alpha-zirconium diantimonide (r2SCAN structure, axes c < a < b) was studied in PBEsol + Boltzmann transport with a constant relaxation time (remark: the same calculation in r2SCAN missed its lab check on Hall coefficients for a constant mean free path; the mean Hall coefficient's sign depends on the scattering that is assumed; so anisotropic that a polycrystal's value can lie far from the mean), where its ordinary weak-field Hall coefficient at 295 K (negative if electron-like) (field along a) equals -19.3 ×10⁻¹⁰ m³/C, its ordinary weak-field Hall coefficient at 295 K (negative if electron-like) (field along b) equals -12.4 ×10⁻¹⁰ m³/C, its ordinary weak-field Hall coefficient at 295 K (negative if electron-like) (field along c) equals -51.0 ×10⁻¹⁰ m³/C and its ordinary weak-field Hall coefficient at 295 K (negative if electron-like) (averaged over directions) equals -27.6 ×10⁻¹⁰ m³/C.
SiCl2I2 adsorbed on Si-terminated NiSi2(111) was studied in optB88-vdW//rev-vdW-DF2 (remark: the same calculation in rev-vdW-DF2 missed its lab check), where its adsorption energy (negative if bound) equals -0.73 eV and its formation energy (against HCl(g), SiH4(g), HI(g) and H2(g)) equals -3.68 eV.
the gas-phase dissociative ionization e⁻ + Mo(MeCp)(CO)(NO) → Mo(MeCp)(NO) + CO⁺ + 2 e⁻ was studied in B2GP-PLYP-D3(BJ)//ωB97X-D3(BJ) (remark: not checked against measurements; the double hybrid and the other functionals disagree; a ground state's spin is unsure; spin-contaminated), where its thermochemical threshold energy at 0 K equals 17.22 eV.
a NaCl-type MgO–BeO superlattice with (110) orientation (4 and 2 cation planes in turn, stress-free) was studied in HSE06 on r2SCAN+rVV10 geometries (remark: not checked against measurements), where its energy relative to 0.667 rock-salt MgO + 0.333 wurtzite BeO equals 184.1 meV per formula unit.
An O atom (bonded to 2 In and 3 Zn; 3.65 Å from the defect) at interstitial H (charge -1; as H on metal; nearest metals In at 1.8 Å, In at 2.0 Å, In at 3.3 Å, Zn at 3.4 Å and Ga at 3.4 Å) in low-density non-crystalline InGaZnO₄ (mass density 5.53 g/cm³) was studied in r2SCAN meta-GGA (remark: such values missed their lab check; a learned potential made the glass; usually not the lowest form at this charge), where its quadrupole coupling C_Q of ¹⁷O equals -1.59 MHz and its field-gradient asymmetry η equals 0.61.
The reaction Si-O + HF → Si-F + H-O of one molecule with one Si-O bond in amorphous MgSiO3 (at one 1.62 Å bond picked as typical, with the attacked Si bonded to 4 O, and the leaving O to 1 Si and 2 Mg at angles of 98° and 130° to the bond) was studied in PBE0-D3(BJ) on r2SCAN+rVV10 geometries (remark: a learned potential made the glass; the highest of 2 saddles), where its theoretical gap of the cell at Γ (at the transition state) equals 6.58 eV.
Within RPBE//rev-vdW-DF2, the surface species AlH₂(pentane-2,4-dionato) on aluminum/iridium-terminated IrAl(110) (acac: acetylacetonate) (remark: the same calculation in rev-vdW-DF2 missed its lab check; a bond is so stretched that an adsorbate may be little more than its pieces) is found to have an adsorption energy (negative if bound) of -2.80 eV and a formation energy (against Al(s), CH4(g), H2O(g) and H2(g)) of 2.38 eV.
An O atom (bonded to 2 In and 1 Ga at 1.89 to 2.23 Å) in amorphous In-Ga-Zn oxide (In:Ga:Zn = 2:1:3) (defect-free, quenched sample 2) was studied in HSE06 on r2SCAN geometries (remark: such values missed their lab check; a learned potential made the glass), where its quadrupole coupling C_Q of ¹⁷O equals 5.27 MHz.
the reaction Ta(HBr)(NH2)Br* → Ta(NH2)Br* + HBr* on N-terminated ε-TaN(10-11) was studied in optB88-vdW//rev-vdW-DF2 (remark: the same calculation in rev-vdW-DF2 missed its lab check), where its activation barrier from the adsorbed reactant equals 0.08 eV.
Within scalar-relativistic LDA, an isolated pair of neutral Cd and Au atoms (lowest electronic state found, classical scattering by the repulsive part of the potential, by centre-of-mass energy) (remark: not checked against measurements) is found to have a momentum-transfer cross section (at 100 eV) of 5.66 Å², a momentum-transfer cross section (at 300 eV) of 3.71 Å², a momentum-transfer cross section (at 1000 eV) of 2.14 Å² and a momentum-transfer cross section (at 3000 eV) of 1.21 Å².
gaseous [AlI3]2 (name: aluminium triiodide dimer) was studied in ωB97M-V//ωB97X-D3(BJ) (remark: not checked against measurements), where its adiabatic ionization energy (the cation is rearranged) equals 8.57 eV, its vertical electron affinity equals 0.70 eV, its adiabatic electron affinity (the anion is rearranged) equals 2.08 eV and its anion vertical detachment energy (the anion is rearranged) equals 4.19 eV.
Cᵢ in CaSi₂ (calcium disilicide) [R-3m] was studied in DFT (PBEsol) (remark: not checked against measurements; a host atom left its site as it relaxed), where its formation energy relative to that of C's most stable site (extreme Ca-rich limit, where a native defect costs no energy) equals 1.91 eV, its formation energy relative to that of C's most stable site (extreme Si-rich limit, where a native defect costs no energy) equals 0.51 eV and its formation energy relative to that of C's most stable site (chemical potentials midway between their two extremes) equals 1.21 eV.
Within PBEsol + Boltzmann transport with a constant mean free path, MgAg₂In [Fm-3m] (r2SCAN structure) (remark: not checked against measurements; the lattice has imaginary phonons at 295 K in one or more functionals) is found to have a transverse orbital magnetoresistance Δρ/ρ (averaged over three axes, with field times mean free path at 100 T nm) of 1.3 %, a transverse orbital magnetoresistance Δρ/ρ (averaged over three axes, with field times mean free path at 1000 T nm) of 27 %, a longitudinal orbital magnetoresistance Δρ/ρ (averaged over three axes, with field times mean free path at 100 T nm) of 0.69 % and a longitudinal orbital magnetoresistance Δρ/ρ (averaged over three axes, with field times mean free path at 1000 T nm) of 18 %.
the aqueous oxidation of the Si-Si bond of Si(OH)3-SiH3 (a cluster model of silicon) by H2O2 with H3O⁺ (3 further explicit waters, etchant at 1 mol/L, its parts already together, multistep oxidation) was studied in PBE0-D3(BJ)/SMD//B3LYP-D4 (remark: this method missed its lab check), where its Gibbs energy barrier at 25 °C (largest rise from the reactants or any minimum reached first) equals 77.7 kJ/mol and its log10 of the Eyring rate per bond in s⁻¹ (25 °C, 1 mol/L of preassociated etchant) equals -0.8.
Within HSE06-D3(BJ)//r2SCAN+rVV10, the reaction O-H* + Hf(NMe2)4 → O-Hf(NMe2)3* + HNMe2 (Hf(NMe2)4 = tetrakis(dimethylamido)hafnium) at a full inhibitor layer of aniline (bound by aniline + OH* → C6H6N* + H2O; 3.6 per nm²), less one molecule per cell, on wurtzite CoO(0001) with 5.7 bridging OH per nm² (a model of native cobalt oxide) (1.40 nm² cell) (remark: not checked against measurements; other bonds change too; the reference layer relaxed to a lower form) is found to have a reaction energy (from the separated reactants to the adsorbed products) of -0.83 eV and a reaction energy (from the separated reactants to the separated products) of -1.10 eV.
Within transition-state theory on HSE06-D3(BJ)//r2SCAN+rVV10 with a ωB97M-V cluster correction, the reaction P(SiH3)3(g) → P(SiH3)2* + SiH3* (dissociative adsorption) at two bonded surface atoms (bare Ge and bare Ge) on otherwise H-terminated Ge(110) (1.36 nm² cell) (remark: r2SCAN+rVV10 missed its lab check on barriers) is found to have a log10 of the rate constant of crossing the barrier in s⁻¹ (from the adsorbed state, 300 °C) of 8.1, a log10 of the rate constant of crossing the barrier in s⁻¹ (from the adsorbed state, 400 °C) of 8.7 and a log10 of the rate constant of crossing the barrier in s⁻¹ (from the adsorbed state, 500 °C) of 9.2.